Q: What does r²SCAN give for tetragonal Ta-W-Co compound Ta3W2Co in No. 123 (remark: without LO-TO splitting)?
A: The highest optical phonon frequency at Γ is 222 1/cm.

Q: What does r²SCAN give for BeZn4SeTe4 in Imm2 (+1.5% biaxial strain in the (001) plane) (remark: without LO-TO splitting)?
A: The highest optical phonon frequency at Γ is 438 1/cm.

Task: estimate the PET-OMat-S (machine-learned potential) result for VRe2 in I4/mmm (remark: without LO-TO splitting).
Answer: highest optical phonon frequency at Γ 268 1/cm

Q: What does PBEsol give for orthorhombic calcium magnesium oxide CaMgO2 in No. 59 (under biaxial strain of +2.4% in the (001) plane, other dimensions fixed) (remark: without LO-TO splitting)?
A: The highest optical phonon frequency at Γ is 506 1/cm.

Task: estimate the HSE12s result for L12 MnPt3 in Pm-3m (remark: without LO-TO splitting).
Answer: highest optical phonon frequency at Γ 213 1/cm

Q: What does r²SCAN give for rhombohedral ordered W0.2Mo0.8 in No. 166 (remark: without LO-TO splitting)?
A: The highest optical phonon frequency at Γ is 247 1/cm.

Q: What does r²SCAN give for Cu4MnSe4 in I-42m (at 8 GPa) (remark: without LO-TO splitting)?
A: The highest optical phonon frequency at Γ is 286 1/cm.

Q: What does PBEsol give for tetragonal Ti-Co compound Ti2Co in No. 140 (remark: without LO-TO splitting)?
A: The highest optical phonon frequency at Γ is 296 1/cm.

Task: estimate the PBEsol result for L12 CrPd3 in Pm-3m (+6.75% shear strain between [110] and [001]) (remark: not the ground state; without LO-TO splitting).
Answer: highest optical phonon frequency at Γ 255 1/cm

Task: estimate the PBEsol result for AgCuSn4 in P4/mmm (remark: without LO-TO splitting).
Answer: highest optical phonon frequency at Γ 149 1/cm

Task: estimate the r²SCAN result for monoclinic rubidium sodium indium iodide Rb2NaInI4 in No. 10 (under biaxial strain of -0.75% in the (100) plane) (remark: without LO-TO splitting).
Answer: highest optical phonon frequency at Γ 113 1/cm

Q: What does r²SCAN give for trigonal hafnium titanium tin carbide HfTiSn2C4 in No. 156 (under biaxial strain of -2% in the (11-20) plane) (remark: without LO-TO splitting)?
A: The highest optical phonon frequency at Γ is 760 1/cm.